First-principles data

Crystal  Space group  Case  Theory  Remark  Result
sulvanite-type copper vanadium selenide  -  -  GGA-PBE  -  volume 22.9 Å³/atom
Al3NP2  P3m1, #156  -1.6% equibiaxial strain in (11-20)  PET-OMat-S (machine-learned potential)  -  volume 16.9 Å³/atom
BeCdSSe  P3m1, #156  -  GGA-PBEsol  -  B_0 63 GPa
TiSiC2  P3m1, #156  +2.25% [11-20] uniaxial strain, lateral dimensions fixed  LDA  doubtful: the k-points may have missed a band edge, or a crossing of bands  m_e* 0.31 m_0